Calculated properties

| Crystal | Symmetry | Functional | Result |
|---|---|---|---|
| In₂MoS₂ | P3m1 | r2SCAN+rVV10 | average volume per atom 21 Å^3/atom |
| CsK₂O₄Rb | P3̄m1 | HSE | calculated minimum direct band gap 3.47 eV |